crystal & symmetry & case & method & result \\
\hline
Mg-In-Al compound MgInAl & I4mm & - & r2SCAN & lattice constant a 3.133 Å; lattice constant c 12.79 Å \\
Cu$_{2}$Ga$_{2}$S$_{3}$Te & C2 & Ga-site Hg (HgGa), substitution level 1/8 & r2SCAN & lattice constant a 12.30 Å; lattice constant b 5.492 Å; lattice constant c 5.510 Å; mean distance from the doped site to its 4 nearest neighbours 2.588 Å; change in volume per atom 1.508 % \\